Calculated properties

| formula | space group | case | theory | remark | result |
|---|---|---|---|---|---|
| CoO₄Ti₂ | #227 | - | MACE-MPA-0 (machine-learned potential) | - | Hill shear modulus 46.79 GPa; Young's modulus E in the Hill approximation 128.1 GPa; elastic tensor component C11 224.8 GPa; elastic tensor component C12 131.6 GPa; elastic tensor component C44 46.90 GPa; Poisson's ratio (Voigt–Reuss–Hill average) 0.369 |
| AsTiW | #189 | - | MACE-MPA-0 (machine-learned potential) | - | Hill shear modulus 67.99 GPa; Young's modulus E in the Hill approximation 185.2 GPa; elastic tensor component C11 322.2 GPa; elastic tensor component C12 205.0 GPa; elastic tensor component C13 169.8 GPa; elastic tensor component C33 286.3 GPa |
| RbKNaAs | P63mc | - | GGA-PBEsol | - | Hill shear modulus 9.67 GPa; Young's modulus E in the Hill approximation 24.11 GPa; elastic tensor component C11 32.71 GPa; elastic tensor component C12 10.94 GPa; elastic tensor component C13 8.99 GPa |
| Ga₄LaRhSi₂ | #123 | on the lattice of LaRhAl4Si2 | PET-MAD-S 1.6 (machine-learned potential) | - | Hill shear modulus 40.61 GPa; Young's modulus E in the Hill approximation 106.2 GPa; elastic tensor component C11 155.8 GPa; elastic tensor component C12 60.75 GPa; elastic tensor component C13 73.89 GPa; elastic tensor component C33 105.6 GPa |
| CrMoN₄V₂ | #164 | P-3m1 order with 9% unlike pairs | SevenNet-l3i5 (machine-learned potential) | - | Hill shear modulus 124.2 GPa; Young's modulus E in the Hill approximation 328.1 GPa; ω_max(Γ) of the simulation cell 719.9 cm-1; energy relative to the P3m1 ordering with 9% unlike pairs -0.996 meV/atom; Poisson's ratio (Voigt–Reuss–Hill average) 0.321; v_L (polycrystal) 8.216 km s⁻¹ |
| AsSSc₄SeTe | #10 | - | PET-OMAD-S (machine-learned potential) | - | Hill shear modulus 52.10 GPa; Young's modulus E in the Hill approximation 130.0 GPa; Poisson's ratio (Voigt–Reuss–Hill average) 0.247; v_L (polycrystal) 5.529 km s⁻¹; aggregate shear-wave velocity V_S 3.203 km s⁻¹; Debye temperature (elastic) 388.8 K |
| MnNb₃ | #129 | - | PET-OMat-S (machine-learned potential) | not the ground state | Hill shear modulus 10.59 GPa; Young's modulus E in the Hill approximation 31.12 GPa; elastic tensor component C11 209.2 GPa; elastic tensor component C12 135.0 GPa; elastic tensor component C13 143.9 GPa; elastic tensor component C33 256.0 GPa |
| Mg₂O₆PY | #146 | - | SevenNet-l3i5 (machine-learned potential) | - | Hill shear modulus 74.99 GPa; Young's modulus E in the Hill approximation 194.6 GPa; elastic tensor component C11 283.7 GPa; elastic tensor component C12 126.6 GPa; elastic tensor component C13 93.98 GPa; elastic tensor component C33 253.0 GPa |
| Cd₆S₃SeTe₂ | #8 | - | PET-MAD-S 1.6 (machine-learned potential) | - | Hill shear modulus 13.92 GPa; Young's modulus E in the Hill approximation 38.10 GPa; Poisson's ratio (Voigt–Reuss–Hill average) 0.368; v_L (polycrystal) 3.559 km s⁻¹; aggregate shear-wave velocity V_S 1.624 km s⁻¹; Debye temperature (elastic) 177.5 K |
| BiRbS₂ | #166 | - | PET-OMat-S (machine-learned potential) | - | Hill shear modulus 21.40 GPa; Young's modulus E in the Hill approximation 53.95 GPa; elastic tensor component C11 70.05 GPa; elastic tensor component C12 18.55 GPa; elastic tensor component C13 24.48 GPa; elastic tensor component C33 62.62 GPa |
| LaO₄Rb₂Y | #10 | - | SevenNet-l3i5+D3(BJ) (machine-learned potential) | - | Hill shear modulus 41.15 GPa; Young's modulus E in the Hill approximation 104.9 GPa; Poisson's ratio (Voigt–Reuss–Hill average) 0.275; v_L (polycrystal) 5.032 km s⁻¹; aggregate shear-wave velocity V_S 2.803 km s⁻¹; Debye temperature (elastic) 352.4 K |
| CoCu₄Ta | #216 | - | MACE-MPA-0 (machine-learned potential) | - | Hill shear modulus 79.46 GPa; Young's modulus E in the Hill approximation 209.8 GPa; elastic tensor component C11 310.0 GPa; elastic tensor component C12 136.2 GPa; elastic tensor component C44 74.87 GPa; Poisson's ratio (Voigt–Reuss–Hill average) 0.320 |
| CoAg3 | Pm-3m | - | PET-OMat-S (machine-learned potential) | - | Hill shear modulus 25.62 GPa; Young's modulus E in the Hill approximation 70.50 GPa; elastic tensor component C11 112.8 GPa; elastic tensor component C12 85.67 GPa; elastic tensor component C44 39.21 GPa; Poisson's ratio (Voigt–Reuss–Hill average) 0.376 |
| C₂HfN₂W₂Zr | #12 | - | SevenNet-0 (machine-learned potential) | - | Hill shear modulus 50.40 GPa; Young's modulus E in the Hill approximation 142.6 GPa; Poisson's ratio (Voigt–Reuss–Hill average) 0.414; v_L (polycrystal) 5.277 km s⁻¹; aggregate shear-wave velocity V_S 2.017 km s⁻¹; Debye temperature (elastic) 301.3 K |
| BIn₃Sb₄ | #38 | - | MACE-MPA-0 (machine-learned potential) | - | Hill shear modulus 15.96 GPa; Young's modulus E in the Hill approximation 42.95 GPa; Poisson's ratio (Voigt–Reuss–Hill average) 0.346; Vickers hardness predicted by an empirical model 2.410 GPa; v_L (polycrystal) 3.477 km s⁻¹; aggregate shear-wave velocity V_S 1.689 km s⁻¹ |
| Cs₄O₄Rh | #12 | - | MACE-MPA-0 (machine-learned potential) | - | Hill shear modulus 5.74 GPa; Young's modulus E in the Hill approximation 15.58 GPa; Poisson's ratio (Voigt–Reuss–Hill average) 0.357; v_L (polycrystal) 2.276 km s⁻¹; aggregate shear-wave velocity V_S 1.074 km s⁻¹; Debye temperature (elastic) 121.6 K |
| Co₄Ir₃Ru | #47 | - | MACE-MPA-0 (machine-learned potential) | - | Hill shear modulus 160.5 GPa; Young's modulus E in the Hill approximation 404.1 GPa; Poisson's ratio (Voigt–Reuss–Hill average) 0.259; v_L (polycrystal) 5.755 km s⁻¹; aggregate shear-wave velocity V_S 3.282 km s⁻¹; Debye temperature (elastic) 465.2 K |
| Ga₂GeN₄Zn | #121 | - | PET-OMat-S (machine-learned potential) | - | Hill shear modulus 101.5 GPa; Young's modulus E in the Hill approximation 252.0 GPa; elastic tensor component C11 247.1 GPa; elastic tensor component C12 118.7 GPa; elastic tensor component C13 122.2 GPa; elastic tensor component C33 244.6 GPa |
| CrHfN₄Ti₂ | #65 | - | PET-OMat-S (machine-learned potential) | - | Hill shear modulus 141.4 GPa; Young's modulus E in the Hill approximation 359.9 GPa; Poisson's ratio (Voigt–Reuss–Hill average) 0.273; v_L (polycrystal) 7.521 km s⁻¹; aggregate shear-wave velocity V_S 4.204 km s⁻¹; Debye temperature (elastic) 648.5 K |
| AlB₃N₃P | #38 | - | SevenNet-0 (machine-learned potential) | - | Hill shear modulus 45.09 GPa; Young's modulus E in the Hill approximation 120.9 GPa; Poisson's ratio (Voigt–Reuss–Hill average) 0.341; v_L (polycrystal) 7.758 km s⁻¹; aggregate shear-wave velocity V_S 3.813 km s⁻¹; Debye temperature (elastic) 616.0 K |
| CoNi₅PdPt | #123 | - | PET-OMat-S (machine-learned potential) | - | Hill shear modulus 83.92 GPa; Young's modulus E in the Hill approximation 220.8 GPa; elastic tensor component C11 280.9 GPa; elastic tensor component C12 154.9 GPa; elastic tensor component C13 167.8 GPa; elastic tensor component C33 250.4 GPa |
| Co₄Ti₅W | #123 | - | EAM (force field) | - | Hill shear modulus 47.00 GPa; Young's modulus E in the Hill approximation 127.1 GPa; elastic tensor component C11 166.8 GPa; elastic tensor component C12 130.4 GPa; elastic tensor component C13 131.8 GPa; elastic tensor component C33 162.8 GPa |
| Mn6ZnSiN2 | P4/mmm | - | MACE-MPA-0 (machine-learned potential) | - | Hill shear modulus 76.52 GPa; Young's modulus E in the Hill approximation 195.2 GPa; elastic tensor component C11 264.8 GPa; elastic tensor component C12 76.90 GPa; elastic tensor component C13 88.79 GPa; elastic tensor component C33 265.3 GPa |
| Co₃Fe₈MnNi₄ | #99 | - | PET-OMat-S (machine-learned potential) | - | Hill shear modulus 67.96 GPa; Young's modulus E in the Hill approximation 174.3 GPa; elastic tensor component C11 263.3 GPa; elastic tensor component C12 16.01 GPa; elastic tensor component C13 110.7 GPa; elastic tensor component C33 204.6 GPa |